Simulation summary

With r2SCAN, we obtain for BiO4Y (P2/c) an energy spacing of the two uppermost valence bands of 0.19 eV.
Calculations on alpha-aluminium sulphide (P6_1) with r2SCAN yield an energy spacing of the two uppermost valence bands of 0.06 eV.
Calculations on O6Se2Te (P2_1/c) with r2SCAN yield an energy spacing of the two uppermost valence bands of 1.00 eV.
With r2SCAN, we obtain for Cu3TaTeS3 (R3m) an energy spacing of the two uppermost valence bands of 0.00 eV.
With r2SCAN, we obtain for Ca2N3Nb (C2/c) an energy spacing of the two uppermost valence bands of 0.36 eV.
With r2SCAN, we obtain for OsPdSb2Ti2 (I-42d) an energy spacing of the two uppermost valence bands of 0.00 eV.
Calculations on NaO6Si2Y (C2/c) with r2SCAN yield an energy spacing of the two uppermost valence bands of 0.00 eV.
Calculations on C17H12F12N12 (I-4) with r²SCAN+rVV10 yield an energy spacing of the two uppermost valence bands of 0.00 eV.
With r²SCAN+rVV10, we obtain for Ba3TaP3O (Pnma) an energy spacing of the two uppermost valence bands of 0.03 eV.
With r²SCAN+rVV10, we obtain for C5H4ClNO2 (P2_1/c) an energy spacing of the two uppermost valence bands of 0.00 eV.
Calculations on lanthanum diselenide (LaSe2) (P2_1/c) with r²SCAN+rVV10 yield an energy spacing of the two uppermost valence bands of 0.00 eV.
With r²SCAN+rVV10, we obtain for BiCO3 (R-3m) an energy spacing of the two uppermost valence bands of 1.63 eV.